DFT results

Calculations on the (001) surface of TiAl2 (I41/amd) (12.1 Å film) with DFT-PBEsol yield a surface energy per unit area of 1.77 J/m2.

With SevenNet-l3i5 (machine-learned potential), we obtain for a Pd₅Au₄Bi(1 1 0) slab (P4/mmm) (9.5 Å thick layer) a surface energy per unit area of 0.68 J/m2.

With optB88-vdW, we obtain for a BaSc₂S₃(112̄0) slab (P3̄m1) (5.7 Å thick layer) a surface energy per unit area of 0.92 J/m2.

With MACE-MPA-0 (machine-learned potential), we obtain for a La₃ScO₆(0 1 0) slab (Amm2) (9.3 Å thick layer) a surface energy per unit area of 1.45 J/m2.

Calculations on a Li₂MgIn(1 1 0) slab (Fm3̄m) (9.4 Å thick layer) with r2SCAN+SOC (remark: doubtful: it includes the strain energy of another functional's geometry) yield a surface energy per unit area of 0.69 J/m2.

With DFT-HSE06, we obtain for a TaNb₄Si₃(1 0 1) slab (I4/mcm) (9.0 Å thick layer) (remark: doubtful: it includes the strain energy of another functional's geometry) a surface energy per unit area of 2.36 J/m2.

With DFT-PBEsol, we obtain for the (110) surface of HfZrCoNi (Amm2) (5.0 Å film) a surface energy per unit area of 1.94 J/m2.

With EAM (force field), we obtain for a Pt₂Ag₃(0 0 1) slab (P4₂/m) (8.0 Å thick layer) a surface energy per unit area of 1.49 J/m2.

Calculations on a BaPdAlSi₂(1 0 0) slab (I4̄m2) (4.3 Å thick layer) with DFT (LDA) (remark: doubtful: it includes the strain energy of another functional's geometry) yield a surface energy per unit area of 1.12 J/m2.

Calculations on an IrCu₃(1 0 0) slab (P4/nmm) (4.0 Å thick layer) with PET-OMat-S (machine-learned potential) yield a surface energy per unit area of 2.02 J/m2.

Calculations on a Rh₂Sn₃(112̄0) slab (P6₃/mmc) (4.2 Å thick layer) with DFT-HSE06 (remark: doubtful: it includes the strain energy of another functional's geometry) yield a surface energy per unit area of 1.14 J/m2.

With MACE-MPA-0 (machine-learned potential), we obtain for a Cu₆InSn(112̄0) slab (P6̄m2) (10.9 Å thick layer) a surface energy per unit area of 0.90 J/m2.

With PET-OMat-S (machine-learned potential), we obtain for a MgFe₂(101̄0) slab (P6₃/mmc) (4.1 Å thick layer) a surface energy per unit area of 1.44 J/m2.

Calculations on a NbMo₂Al₈(1 0 0) slab (C2/m) (9.1 Å thick layer) with r2SCAN+D3(BJ)-ATM+SOC (remark: doubtful: it includes the strain energy of another functional's geometry) yield a surface energy per unit area of 2.46 J/m2.

Calculations on an ordered Hg₀.₅Zn₀.₅S(0 1 0) slab (Cm) (9.8 Å thick layer) with r2SCAN+SOC (remark: doubtful: it includes the strain energy of another functional's geometry) yield a surface energy per unit area of 0.36 J/m2.

With WC, we obtain for a NbNi(1 0 1) slab (P4/mmm) (13.2 Å thick layer) (remark: doubtful: it includes the strain energy of another functional's geometry) a surface energy per unit area of 2.44 J/m2.

Calculations on an InSn₃Bi(1 0 0) slab (P2₁/m) (7.7 Å thick layer) with DFT-PBEsol yield a surface energy per unit area of 0.42 J/m2.

With DFT (LDA), we obtain for a Ti₅Si(1 0 0) slab (Cmmm) (9.8 Å thick layer) (remark: doubtful: it includes the strain energy of another functional's geometry) a surface energy per unit area of 1.98 J/m2.

With MACE-MPA-0 (machine-learned potential), we obtain for a scheelite ErCrO₄(0 0 1) slab (5.6 Å thick layer) a surface energy per unit area of 0.67 J/m2.

With MACE-MPA-0 (machine-learned potential), we obtain for an Ir₈Ni₃(0 0 1) slab (C2/m) (9.3 Å thick layer) a surface energy per unit area of 3.10 J/m2.

Calculations on a Fe₅Pt₃PdNi(1 1 0) slab (P4mm) (3.8 Å thick layer) with SevenNet-l3i5 (machine-learned potential) yield a surface energy per unit area of 1.30 J/m2.

With DFT-r2SCAN, we obtain for a LiCaGaN₂(0 1 0) slab (P2₁/c) (10.3 Å thick layer) a surface energy per unit area of 1.45 J/m2.

Calculations on the (0 0 1) surface of potassium tetrafluoronickelate(II) (I4/mmm) (6.5 Å thick layer) with r2SCAN+rVV10 (remark: not the ground state) yield a surface energy per unit area of 0.30 J/m2.

With DFT (LDA), we obtain for the (100) surface of Cs2AgAuCl6 (I4/mmm) (3.6 Å film) (remark: doubtful: it includes the strain energy of another functional's geometry) a surface energy per unit area of 0.26 J/m2.

With DFT-r2SCAN, we obtain for a Lu₂Ni₂In(1 0 0) slab (P4/mbm) (7.2 Å thick layer) a surface energy per unit area of 1.54 J/m2.

Calculations on a KNa₂P(0 1 0) slab (Pmmn) (9.6 Å thick layer) with PBEsol+D3(BJ)-ATM yield a surface energy per unit area of 0.56 J/m2.

Calculations on a TiTa₂W₄(0 0 1) slab (C2/m) (21.3 Å thick layer) with DFT-r2SCAN yield a surface energy per unit area of 3.57 J/m2.

Calculations on the (100) surface of AuAg2In (I-4m2) (8.3 Å film) with DFT-r2SCAN yield a surface energy per unit area of 0.87 J/m2.

Calculations on a Co₂Pd₃Ni(112̄0) slab (P3m1) (6.6 Å thick layer) with DFT-r2SCAN yield a surface energy per unit area of 1.84 J/m2.

With r2SCAN+SOC, we obtain for the (110) surface of Ta4Al5 (I4/mmm) (12.5 Å film) a surface energy per unit area of 2.55 J/m2.

With DFT (LDA), we obtain for the (10-10) surface of Sc3AgIn2 (P-3m1) (4.3 Å film) (remark: doubtful: it includes the strain energy of another functional's geometry) a surface energy per unit area of 1.50 J/m2.

With DFT-PBEsol, we obtain for a Mg₂Zn₂Se₃Te(0 1 0) slab (Cm) (6.3 Å thick layer) a surface energy per unit area of 0.44 J/m2.